[DFT-LDA] LaLuO3 (space group Pnma), (100) surface, 8.8 Å film: mean distance to the nearest neighbour = 2.158 Å, distance between the film's outermost nuclei = 7.497 Å, shortest distance between two atoms = 2.047 Å